Simulation summary

With HSE06, we obtain for a Zr_{Ru} center in B20 RuGe (P2_13) (1/16 substitution) (remark: doubtful: the moment doesn't fit the electron count, so bands are partly filled on this k-mesh) a calculated gap between the highest occupied and lowest unoccupied levels of 0.000 eV, a total spin moment per cell of 1 μB and a largest atomic spin magnetic moment of 0.153 μB.
With PBEsol+DMFT, we obtain for V2PdAu5 intermetallic (I4/mmm) a maximum PM-phase persistent d-shell moment of 3.215 μB and a maximum equal-time d-shell moment of 3.390 μB.